Crystal; Space group; Functional; Result
tetragonal Ti2Cu2SiP; No. 99; isotropic Eliashberg theory in r2SCAN; Tc obtained from the isotropic Eliashberg equations with the r²SCAN functional 0.0 K
cubic Rb3TlF6; No. 225; DFT (r2SCAN); formation energy from the elements -2.6 eV per atom
Hg24(B3O6)3(BO3)5; R3; DFT (r2SCAN); formation energy from the elements -1.4 eV per atom
elpasolite Cs2KLuF6; -; DFT (r2SCAN); "high-frequency dielectric constant ε∞ 2.16; lowest zone-center optical phonon frequency -33 cm⁻¹; ω_max(Γ) with LO–TO splitting 499 cm⁻¹"